DFT results

formula & space group & system & method & remark & result \\
\hline
SrZrPt2 & P4/mmm & - & r2SCAN & - & lattice constant a 3.418 Å; c 7.451 Å; mass density 10.85 g/cm3; average nearest-neighbor distance ⟨dNN⟩ 2.943 Å; minimum atomic pair distance r_min 2.816 Å \\
In5Al3As8 (indium aluminum arsenide) & R3m & N_As defect (site 3 of 8), 1 out of 24 & r2SCAN & - & lattice constant a 4.161 Å; c 81.93 Å; mean dopant–neighbour distance over the 4 closest atoms 2.119 Å; per-atom volume change ΔV/V0 -2.601 % \\
SbS & P-3m1 & Te_Sb defect (site 2 of 3), 1 out of 18 & r²SCAN+D3(BJ) & doubtful: the cells may differ in a second way, such as a distortion that only some of them made, so their differences needn't come from the stated change & lattice constant a 4.004 Å; c 22.61 Å; per-atom volume change ΔV/V0 2.320 % \\
Zn4STe3 & Cm & Al_Zn defect (site 4 of 4), Al doping level: 6.25% & r2SCAN & - & lattice constant a 13.89 Å; lattice constant b 4.226 Å; c 7.313 Å; mean dopant–neighbour distance over the 4 closest atoms 2.571 Å; per-atom volume change ΔV/V0 1.109 % \\
intermetallic Pd7Au & Fm-3m & - & PBEsol & - & lattice constant a 7.806 Å \\
intermetallic MnFe4Pt3Ni2 & C2/m & Cu_Ni defect, 1 out of 6 & r2SCAN & - & lattice constant a 8.276 Å; lattice constant b 3.776 Å; c 8.444 Å; mean dopant–neighbour distance over the 12 closest atoms 2.642 Å; per-atom volume change ΔV/V0 0.234 % \\
Y2RuIr3Si4 & C222 & Al substituting for Si (site 2 of 3), 1 in 12 & r2SCAN & - & lattice constant a 5.866 Å; lattice constant b 5.877 Å; c 9.665 Å; mean dopant–neighbour distance over the 4 closest atoms 2.480 Å; per-atom volume change ΔV/V0 0.461 % \\
Al2PBi & I-42d & Si_P defect, 1 out of 8 & r2SCAN & - & lattice constant a 5.904 Å; c 11.84 Å; mean dopant–neighbour distance over the 4 closest atoms 2.457 Å; per-atom volume change ΔV/V0 0.810 % \\
MgZn2S2Se & Cm & Ag_Mg defect, 1 out of 6 & r2SCAN & - & lattice constant a 12.98 Å; lattice constant b 3.929 Å; c 5.621 Å; mean dopant–neighbour distance over the 4 closest atoms 2.534 Å; per-atom volume change ΔV/V0 0.076 % \\
Bi2Te3-type In2Te3 & R-3m & Ca substituting for In, 1 in 14 & r²SCAN+rVV10 & - & lattice constant a 4.296 Å; mean dopant–neighbour distance over the 6 closest atoms 3.168 Å \\
intermetallic Fe5Ga3 & Cmmm & Ru_Fe defect (site 1 of 3), Ru doping level: 10% & r2SCAN & - & lattice constant a 7.457 Å; lattice constant b 7.589 Å; c 3.632 Å; mean dopant–neighbour distance over the 12 closest atoms 2.633 Å; per-atom volume change ΔV/V0 1.310 % \\
intermetallic Mg2InBi & Pmmn & - & r2SCAN & doubtful: the cells may differ in a second way, such as a distortion that only some of them made, so their differences needn't come from the stated change & lattice constant a 5.306 Å; lattice constant b 7.152 Å; c 5.302 Å \\
LaPt3Sb (lanthanum platinum antimonide) & I4mm & - & r2SCAN & - & lattice constant a 4.216 Å; c 11.81 Å \\
CsCl-type VRu & - & Cr_V defect, 1 out of 16 & r2SCAN & doubtful: the cells may be in different spin or electronic states, so their differences needn't come from the stated change & lattice constant a 2.997 Å; per-atom volume change ΔV/V0 1.030 % \\
ScInN2 (scandium indium nitride) & P3m1 & Ge_Sc defect (site 1 of 3), 1 out of 9 & r2SCAN & - & lattice constant a 3.570 Å; c 16.07 Å; mean dopant–neighbour distance over the 4 closest atoms 1.902 Å; per-atom volume change ΔV/V0 -0.476 % \\
MnFe6Ge6 & P6/mmm & - & PBEsol & - & lattice constant a 4.932 Å; c 7.881 Å; mass density 8.260 g/cm3; average nearest-neighbor distance ⟨dNN⟩ 2.462 Å; minimum atomic pair distance r_min 2.423 Å \\
lanthanum iron garnet (La3Fe5O12) & - & Ba_La defect, 1 out of 12 & r2SCAN & - & lattice constant a 12.81 Å; mean dopant–neighbour distance over the 8 closest atoms 2.672 Å; per-atom volume change ΔV/V0 0.413 % \\
Al4PAs3 & Pmn21 & Zn_Al defect (site 3 of 4), 1 out of 16 & r2SCAN & - & lattice constant a 3.978 Å; lattice constant b 15.88 Å; c 5.637 Å; mean dopant–neighbour distance over the 4 closest atoms 2.411 Å; per-atom volume change ΔV/V0 -0.091 % \\
intermetallic V2Ru3Zn & P4/mmm & - & r2SCAN & - & lattice constant a 2.993 Å; c 8.953 Å \\
La4HfZrO10 (lanthanum hafnium zirconium oxide) & Amm2 & - & HSE06 & - & lattice constant a 11.16 Å; lattice constant b 4.201 Å; c 11.97 Å \\
PtCoO2 delafossite & - & Si_Co defect, 1 out of 7 & r2SCAN & - & lattice constant a 2.821 Å; c 17.81 Å; mean dopant–neighbour distance over the 6 closest atoms 1.796 Å; per-atom volume change ΔV/V0 0.036 % \\
Mn2FeGeN & I4/mcm & Sn_Ge defect, 1 out of 8 & PBEsol & doubtful & lattice constant a 5.220 Å; c 7.550 Å; mean dopant–neighbour distance over the 8 closest atoms 2.610 Å; per-atom volume change ΔV/V0 1.766 % \\
Pt12Te15I & R3m & - & r2SCAN & - & lattice constant a 8.016 Å; c 37.35 Å \\
Rh2AsBi & P21/c & - & r2SCAN & - & lattice constant a 7.766 Å; lattice constant b 6.551 Å; c 5.889 Å \\